Computed values

At the r2SCAN+rVV10 shifted to the HSE06 gap level, Cs2Ag2NpSe4 in C2/m, No. 12 shows a n(589 nm) nearly ⊥ ab of 2.49, a refractive index n for 589 nm light polarised nearly perpendicular to (010) of 2.82 and a principal refractive index at 589 nm (7° from a) of 3.03.

At the r2SCAN shifted to the HSE06 gap level, K3YIr2O9 in P63/mmc, No. 194 shows an ordinary refractive index at 589 nm of 2.67 and an index of refraction along c at a wavelength of 589 nm of 4.17.

According to r2SCAN+rVV10 shifted to the HSE06 gap, RbY2InSe4 in P-6m2, No. 187 has an ordinary refractive index at 589 nm of 2.76 and an index of refraction along c at a wavelength of 589 nm of 2.81.

According to r2SCAN shifted to the HSE06 gap, Rb2K3NpO6 in C2/m, No. 12 has a principal refractive index at 589 nm (18° from a) of 1.82, a b-axis refractive index at 589 nm of 1.82 and a n at 589 nm along the indicatrix axis 40° from the crystallographic c axis of 1.84.

At the r2SCAN shifted to the HSE06 gap level, Fr3Li2F5 in Fmm2, No. 42 shows a na(589 nm) of 1.57, a b-axis refractive index at 589 nm of 1.58 and an index of refraction along c at a wavelength of 589 nm of 1.58.

According to r2SCAN shifted to the HSE06 gap with spin–orbit coupling, Ba2AtBrF2 in P4mm, No. 99 has an ordinary refractive index at 589 nm of 1.94 and an index of refraction along c at a wavelength of 589 nm of 1.92.

According to r2SCAN shifted to the HSE06 gap, K3NaOs2O8 in P-3m1 has an ordinary refractive index at 589 nm of 1.95 and an index of refraction along c at a wavelength of 589 nm of 2.00.

At the r2SCAN+rVV10 shifted to the HSE06 gap level, Ca2GaGeP in P21/m, No. 11 shows a b-axis refractive index at 589 nm of 3.49, a refractive index along c* at a wavelength of 589 nm of 3.65 and a na(589 nm) of 4.42.

According to r2SCAN+rVV10 shifted to the HSE06 gap, C15H13MnNO5 in P-1 has a principal refractive index at 589 nm (10° from a) of 1.74, a n at 589 nm along the indicatrix axis 7° from the crystallographic c axis of 1.87 and a refractive index n for 589 nm light polarised nearly perpendicular to (010) of 1.97.

At the r2SCAN+rVV10 shifted to the HSE06 gap level, K3Ce2PuSe6 in C2/m, No. 12 shows a refractive index along c* at a wavelength of 589 nm of 2.04, a b-axis refractive index at 589 nm of 2.20 and a na(589 nm) of 2.21.

According to r2SCAN+U shifted to the HSE06 gap, O'3-sodium manganese(III) oxide has a n at 589 nm along the indicatrix axis 23° from the crystallographic c axis of 1.78, a principal refractive index at 589 nm (47° from a) of 2.01 and a refractive index at 589 nm in a direction 4° from the b axis of 2.20.

According to r2SCAN shifted to the HSE06 gap, CaTiN2 in Pmmn, No. 59 has a na(589 nm) of 2.92, a b-axis refractive index at 589 nm of 2.99 and an index of refraction along c at a wavelength of 589 nm of 2.85.

At the r2SCAN+U+rVV10 shifted to the HSE06 gap level, KCoMnCl5 in C2/c, No. 15 shows a principal refractive index at 589 nm (6° from a) of 1.73, a refractive index at 589 nm in a direction 7° from the b axis of 1.75 and a n(589 nm) nearly ⊥ ab of 1.77.

According to r2SCAN+rVV10 shifted to the HSE06 gap, C12H7BrCl2O3S in P-1, No. 2 has a principal refractive index at 589 nm (48° from a) of 1.67, a principal refractive index at 589 nm (42° from a) of 1.92 and a n at 589 nm along the indicatrix axis 23° from the crystallographic c axis of 1.97.

According to r2SCAN shifted to the HSE06 gap, Sr2B2O5 in Immm has a na(589 nm) of 1.54, a b-axis refractive index at 589 nm of 1.61 and an index of refraction along c at a wavelength of 589 nm of 1.61.

At the r2SCAN+rVV10 shifted to the HSE06 gap level, C15H9BF2O3 in P-1, No. 2 shows a principal refractive index at 589 nm (19° from a) of 1.53, a refractive index at 589 nm in a direction 31° from the b axis of 2.10 and a n at 589 nm along the indicatrix axis 49° from the crystallographic c axis of 2.59.

According to r2SCAN shifted to the HSE06 gap, CuMo3O10·H2O in Pnma has a na(589 nm) of 2.18, a b-axis refractive index at 589 nm of 2.10 and an index of refraction along c at a wavelength of 589 nm of 2.13.

At the r2SCAN+rVV10 shifted to the HSE06 gap level, C14H20N2O3 in C2, No. 5 shows a refractive index at 589 nm nearly normal to the bc plane of 1.61, a b-axis refractive index at 589 nm of 1.78 and a n at 589 nm along the indicatrix axis 5° from the crystallographic c axis of 1.83.

At the r2SCAN shifted to the HSE06 gap level, LiCeOS in P4/nmm, No. 129 shows an ordinary refractive index at 589 nm of 2.11 and an index of refraction along c at a wavelength of 589 nm of 2.06.

According to r2SCAN+rVV10 shifted to the HSE06 gap, lithium yttrium bromide in C2, No. 5 has a n(589 nm) nearly ⊥ ab of 1.87, a principal refractive index at 589 nm (3° from a) of 1.88 and a b-axis refractive index at 589 nm of 1.89.

At the r2SCAN shifted to the HSE06 gap level, Ba3CeAl2O8 in P-3m1, No. 164 shows an ordinary refractive index at 589 nm of 1.90 and an index of refraction along c at a wavelength of 589 nm of 1.96.

At the r2SCAN shifted to the HSE06 gap level, Ba3SrBi2O9 in P-3m1 shows an ordinary refractive index at 589 nm of 2.35 and an index of refraction along c at a wavelength of 589 nm of 2.45.

At the r2SCAN shifted to the HSE06 gap level, K3Ca(PO4)2 in C2/m, No. 12 shows a principal refractive index at 589 nm (33° from a) of 0.54, a b-axis refractive index at 589 nm of 1.50 and a n at 589 nm along the indicatrix axis 27° from the crystallographic c axis of 1.59.

According to r2SCAN shifted to the HSE06 gap, Li3GaH6 in P21/c, No. 14 has a b-axis refractive index at 589 nm of 2.07, a na(589 nm) of 2.09 and a refractive index along c* at a wavelength of 589 nm of 2.12.